{"compound": "shorted metal-ferroelectric-metal structure of Pca2_1 Hf0.5Zr0.5O2(001) with W(110) as top and bottom electrodes", "system": "8 cation planes thick, ordered alloy, at -2% biaxial strain, bcc W strained to fit the film, abrupt single-domain model, polarization counted from cubic fluorite", "method": "TASK on r2SCAN+rVV10 geometries", "remark": "the same calculation in r2SCAN+rVV10 missed its lab check; includes any change in the interface's bonding", "change in electron Schottky barrier height on polarization reversal (P away from minus toward the electrode) [eV]": -0.27}
{"compound": "MFM capacitor at V = 0 (film: Pca21 Hf0.5Zr0.5O2 (001), both electrodes: TiN (111) with Ti termination)", "system": "8 cation planes thick, ordered alloy, at -2% biaxial strain, rock-salt TiN strained to fit the film, abrupt single-domain model, polarization counted from cubic fluorite", "method": "RPBE on r2SCAN+rVV10 geometries", "remark": "the same calculation in r2SCAN+rVV10 missed its lab check; includes any change in the interface's bonding", "change in electron Schottky barrier height on polarization reversal (P away from minus toward the electrode) [eV]": 0.36}
{"compound": "a shorted capacitor of tetragonal (P4mm) BaTiO3 (001) between Co-ended CoAl(001) electrodes", "system": "17 cation planes thick, ending in TiO2, CsCl-type CoAl strained to fit the film, abrupt single-domain model", "method": "PBEsol on r2SCAN+rVV10 geometries", "remark": "the same calculation in r2SCAN+rVV10 missed its lab check; carriers spilled into the film in r2SCAN+rVV10, so barriers and fields reflect a pinned band edge, not the interface; includes any change in the interface's bonding", "change in electron Schottky barrier height on polarization reversal (P away from minus toward the electrode) [eV]": 0.59}
{"compound": "shorted metal-ferroelectric-metal structure of Pca2_1 Hf0.5Zr0.5O2(111) with Ru(0001) as top and bottom electrodes", "system": "6 cation planes thick, ordered alloy, hcp Ru strained to fit the film, abrupt single-domain model, polarization counted from cubic fluorite, with Al in place of all the outermost cations and 1/2 O removed for each outermost cation at its top interface, at the bottom electrode", "method": "LDA on r2SCAN+rVV10 geometries", "remark": "the same calculation in r2SCAN+rVV10 missed its lab check; includes any change in the interface's bonding", "change in electron Schottky barrier height on polarization reversal (P away from minus toward the electrode) [eV]": -0.16}